Calculated properties

## O vacancy near the amorphous Al2O3/β-Ga2O3(-201) interface, 5.4 Å into the amorphous Al2O3 from interface 2, at a site bonded to 3 Al, Fermi level at the VBM of β-Ga2O3, against O2 molecules
HSE06 results
remark: one site in one model; not converged with the cell's size; not checked against measurements
defect formation energy in charge state +1: 2.10 eV

## CH3N(CH2)NH2 on Mo(110)
rev-vdW-DF2 results
remark: this method missed its lab check
formation energy relative to CH4(g), NH3(g) and H2(g): 1.53 eV

## cyclo[CCCH2CH2CCCH2CH] adsorbed on Rh(211)
rev-vdW-DF2 results
remark: this method missed its lab check
formation energy ΔE_f with respect to gaseous CH4 and H2: 7.06 eV

## SiBrI bound to the silicon-terminated (10-11) face of hexagonal-phase MoSi2
r2SCAN+rVV10//rev-vdW-DF2 results
remark: the same calculation in rev-vdW-DF2 missed its lab check; the surface itself rearranges; some starts fell apart, so it may be short-lived
formation energy with HBr(g), SiH4(g), HI(g) and H2(g) as reference species: -2.84 eV

## AlH(CH3CH(CH3)O) adsorbed on Al-terminated γ-TiAl(110)
r2SCAN+rVV10//rev-vdW-DF2 results
remark: the same calculation in rev-vdW-DF2 missed its lab check; the slab's lower magnetic state isn't used
formation energy referenced to solid Al and gas-phase CH4, H2O and H2: 0.06 eV

## O_i in amorphous InGaZnO4 with a low mass density of 5.24 g/cm³, at a site where it rests at charge 0 as a peroxide ion, with O bonded to Ga at 1.93 Å, Zn at 2.25 Å, In at 2.48 Å, and O bonded to Zn at 2.11 Å, In at 2.15 Å, Zn at 2.38 Å, Fermi level at the conduction band minimum, against ½O2
r2SCAN results
remark: a learned potential made the glass; not checked against measurements, and a related check on crystals missed; a single hole may be bound too weakly; one site in one model; a lower form of another sort isn't counted
formation energy in charge state -1: -0.28 eV

## SiI2OCH(CH2N(CH3)2)(CH3)/Si-terminated NiSi2(111)
RPBE//rev-vdW-DF2 results
remark: the same calculation in rev-vdW-DF2 missed its lab check
formation energy (against CH4(g), NH3(g), H2O(g), SiH4(g), HI(g) and H2(g)): 3.98 eV

## F on O's site in amorphous In-Ga-Zn oxide (In:Ga:Zn = 1:1:4), at an O site originally bonded to Ga at 1.82 Å, Zn at 1.89 Å, Zn at 1.92 Å, Fermi level at the conduction band minimum, against ½F2 and ½O2
DD-PBE0 results
remark: a learned potential made the glass; not checked against measurements; one site in one model
formation energy in charge state +1: -0.19 eV
formation energy in charge state -1: 1.39 eV

## interstitial O in amorphous Ga2O3, at a site where it rests at charge 0 as a peroxide ion, with O bonded to Ga at 1.95 Å, Ga at 1.97 Å, and O bonded to Ga at 1.91 Å, Ga at 2.03 Å, Fermi level at the conduction band minimum, against ½O2
DD-PBE0 results
remark: a learned potential made the glass; not checked against measurements, and a related check on crystals missed; one site in one model
formation energy in charge state 0: 0.98 eV
formation energy in charge state -2: -3.24 eV

## interstitial fluorine in amorphous indium gallium oxide (In:Ga = 3:1), fluoride site in the -1 state, F bound to 2 In (2.20, 2.24 Å), E_F at the CB edge, ref. ½F2
DD-PBE0 results
remark: a learned potential made the glass; not checked against measurements; one site in one model
formation energy in charge state -1: -3.28 eV

## amorphous indium gallium zinc oxide (In:Ga:Zn = 3:1:1 in atomic ratio) with interstitial fluorine, fluoride site in the -1 state, F bound to 2 In (2.11, 2.30 Å), E_F at the CB edge, ref. ½F2
HSE06 (relaxed in HSE06) results
remark: a learned potential made the glass; not checked against measurements; one site in one model
formation energy in charge state -1: -2.63 eV

## nitrogen vacancy near the interface of silicon (111) with Si3N4, 3.6 Å into the a-Si3N4 layer from interface 2, bonded to 3 Si, E_F at E_V(Si), reference: N2 molecules
r2SCAN results
remark: one site in one model; includes a wider rearrangement of the stack; its rebonding leaves an atom further out short of a bond; not converged with the cell's size; not checked against measurements
defect formation energy in charge state +1: 1.72 eV

## surface-bound HfI2 on (210)-oriented HfSi (silicon termination, axial lengths b < c < a)
rev-vdW-DF2 results
remark: this method missed its lab check
ΔE_f (vs. Hf(s), HI(g), H2(g)): -4.15 eV

## interstitial oxygen in amorphous indium zinc oxide (In:Zn = 1:3), at a site where it rests at charge 0 as a peroxide ion, with O bonded to Zn at 1.95 Å, In at 2.21 Å, and O bonded to Zn at 1.95 Å, Zn at 2.06 Å, Fermi level at the conduction band minimum, against ½O2
HSE06 results
remark: a learned potential made the glass; not checked against measurements, and a related check on crystals missed; a single hole may be bound too weakly; one site in one model; includes a lasting rearrangement of the glass
formation energy in charge state -1: 1.04 eV

## CH3CH2CH2 on Al/Co-terminated CoAl(110)
RPBE//rev-vdW-DF2 results
remark: the same calculation in rev-vdW-DF2 missed its lab check
formation energy ΔE_f with respect to gaseous CH4 and H2: 2.51 eV

## amorphous indium gallium zinc oxide (In:Ga:Zn = 4:1:1 in atomic ratio) with interstitial oxygen, at a site where it rests at charge 0 as a peroxide ion, with O bonded to In at 2.22 Å, In at 2.30 Å, In at 2.30 Å, and O bonded to In at 2.16 Å, In at 2.17 Å, Fermi level at the conduction band minimum, against ½O2
r2SCAN results
remark: a learned potential made the glass; not checked against measurements, and a related check on crystals missed; one site in one model; includes a lasting rearrangement of the glass
formation energy in charge state 0: 0.36 eV
formation energy in charge state -2: -0.35 eV

## NiSi [Pnma], neutral Si vacancy, rich limits set by the pure elements or spontaneous vacancies, ignoring other compounds
r2SCAN results
remark: not checked against measurements
formation energy under Ni-rich conditions: 0.70 eV
formation energy under Si-rich conditions: 1.65 eV

## CH3N(CH)CH2 on Ir(111)
rev-vdW-DF2 results
remark: this method missed its lab check
formation energy relative to CH4(g), NH3(g) and H2(g): 2.02 eV

## one N atom replacing one O atom in amorphous In-Zn oxide (In:Zn atomic ratio 5:1), n-type limit (E_F at the CBM), ½N2 and ½O2 reservoirs, O site with pre-defect bonds to In of 2.08, 2.13, 2.17 and 2.27 Å
HSE06 results
remark: a learned potential made the glass; not checked against measurements, and a related check on crystals missed; a single hole may be bound too weakly; one site in one model
formation energy in charge state 0: 5.06 eV

## Si vacancy near the HfO2/Si(001) interface, 8.5 Å into the Si from interface 1, the upper (001) face of Si against HfO2, at a site bonded to 4 Si, Fermi level at the VBM of Si, against Si
HSE06 results
remark: one site in one model; the defect moves or rebonds away from this site; not converged with the cell's size; not checked against measurements
defect formation energy in charge state -1: 4.84 eV

## amorphous indium gallium zinc oxide (In:Ga:Zn = 3:2:1 in atomic ratio) with interstitial chlorine, at a site where it rests at charge -1 as a chloride ion, with Cl bonded to Ga at 2.41 Å, Zn at 2.63 Å, In at 2.68 Å, Fermi level at the conduction band minimum, against ½Cl2
HSE06 results
remark: a learned potential made the glass; not checked against measurements; one site in one model
formation energy in charge state -1: -0.71 eV

## interstitial N2 molecule in a-InZnO with In:Zn = 2:1, cavity-adjacent position occupied in the 0 charge state by molecular N2, both N atoms uncoordinated by metal, ε_F at the CBM, chemical potential taken from N2 gas
DD-PBE0 results
remark: a learned potential made the glass; not checked against measurements; without dispersion; one site in one model
formation energy in charge state 0: 1.42 eV

## single F-for-O substitution in an amorphous oxide with cation composition In:Ga:Zn = 5:1:3, at an O site originally bonded to In at 2.07 Å, Zn at 2.15 Å, In at 2.23 Å, In at 2.34 Å, Fermi level at the conduction band minimum, against ½F2 and ½O2
r2SCAN results
remark: a learned potential made the glass; not checked against measurements; one site in one model; may include the glass's own relaxation
formation energy in charge state +1: -1.92 eV

## F on O's site in amorphous In-Ga-Zn oxide (In:Ga:Zn = 2:3:1), at an O site originally bonded to Ga at 1.84 Å, Ga at 1.85 Å, In at 2.16 Å, Fermi level at the conduction band minimum, against ½F2 and ½O2
HSE06 results
remark: a learned potential made the glass; not checked against measurements; one site in one model
formation energy in charge state +1: -0.09 eV

## CH2OH on the silicon-terminated IrSi(011) surface, Miller index referred to axes b < a < c
r2SCAN+rVV10//rev-vdW-DF2 results
remark: the same calculation in rev-vdW-DF2 missed its lab check
formation energy relative to CH4(g), H2O(g) and H2(g): 0.69 eV

## atomic H adsorbed on Cu(111)
RPBE//rev-vdW-DF2 results
remark: the same calculation in rev-vdW-DF2 missed its lab check
E_f [reference species: H2(g)]: -0.08 eV

## PO on Al/Ni-terminated NiAl(110)
r2SCAN+rVV10//rev-vdW-DF2 results
remark: the same calculation in rev-vdW-DF2 missed its lab check
formation energy relative to H2O(g), PH3(g) and H2(g): -1.02 eV

## interstitial O2 molecule in a-GaZnO with Ga:Zn = 1:2, void-adjacent site where it sits as triplet O2 in charge state 0, neither O bonded to a metal, E_F at the CBM, relative to O2 gas
HSE06 (relaxed in HSE06) results
remark: a learned potential made the glass; not checked against measurements, and a related check on crystals missed; without dispersion; one site in one model
formation energy in charge state 0: 0.35 eV
formation energy in charge state -1: -0.35 eV
formation energy in charge state -2: -1.18 eV

## V_O near the SiO2/Si0.75Ge0.25(110) interface, Si0.75Ge0.25 strained to Si, 2-coordinate site (bonded to Si) in a-SiO2, 5.5 Å away from interface 2, electron chemical potential at the Si0.75Ge0.25 VBM, O2 molecules as reservoir
HISS results
remark: one site in one model; not checked against measurements
defect formation energy in charge state +1: 7.94 eV
defect formation energy in charge state 0: 6.53 eV

## amorphous indium gallium zinc oxide (In:Ga:Zn = 2:1:1 in atomic ratio) with interstitial oxygen, at a site where it rests at charge 0 as a peroxide ion, with O bonded to Ga at 1.87 Å, In at 2.22 Å, and O bonded to Zn at 2.12 Å, In at 2.13 Å, In at 2.50 Å, Fermi level at the conduction band minimum, against ½O2
HISS results
remark: a learned potential made the glass; not checked against measurements, and a related check on crystals missed; one site in one model; includes a lasting rearrangement of the glass
formation energy in charge state -2: -1.69 eV

## Ru(CH2CHCHCH) adsorbed on Ru(10-15)
optB88-vdW//rev-vdW-DF2 results
remark: the same calculation in rev-vdW-DF2 missed its lab check
ΔE_f (vs. Ru(s), CH4(g), H2(g)): 2.59 eV

## single Cl-for-O substitution in an amorphous oxide with cation composition In:Ga:Zn = 2:1:2, averaged over sites, E_F = CBM, ½Cl2 and ½O2 references
r2SCAN results
remark: a learned potential made the glass; not checked against measurements; some of its traps are shallow in r2SCAN, and may ionise in a larger cell
formation energy in charge state -1: 3.64 eV